compound  space group  case  functional  work function [eV]
AuBaP (10$\bar{1}$2)  P6$_3$/mmc  top layer AuP, then 2 Ba  r2SCAN+rVV10  2.90